Simulation summary

Calculations on ordered Zr2.5Ti0.5Sn (Pm) with vdW-DF-cx (remark: doubtful: it includes the strain energy of another functional's geometry) yield an E_f of -0.4 eV atom⁻¹.

With GGA-PBEsol, we obtain for Ti3WCo2 (P4/mmm) an E_f of -0.3 eV atom⁻¹.